First-principles data

Calculations on Cd2 Mg2 S5 Zn1 (space group Imm2) with PBEsol yield a transverse elastic wave velocity in the polycrystal of 2.333 km s⁻¹ and a Debye temperature from elastic constants of 276.2 K.

Calculations on the (110) facet of Au3 In3 Sn2 (space group Pmm2) (9.5 Å thin film) with HSE06 (remark: doubtful: it includes the strain energy of another functional's geometry) yield a γ_surf of 0.38 J/m2.